According to HSE06 hybrid DFT, a neutral P-on-As antisite defect (site 1 of 3) in Al7P2As5 in Imm2, #44 (pure-element reservoirs, 28-atom supercell) has a defect formation enthalpy ΔH_f of -0.21 eV. At the DFT-LDA level, a neutral Ir-on-Te antisite defect in IrAsTe in P2_13, #198 (pure-element reservoirs, 48-atom supercell) (remark: doubtful: it includes the strain energy of another functional's geometry) shows a defect formation enthalpy ΔH_f of 3.71 eV.